Computed values

tetragonal ordered Hf0.8Zr0.2N (space group No. 139) by PET-MAD-S 1.6 (machine-learned potential) -> formation energy from the elements -1.92 eV/atom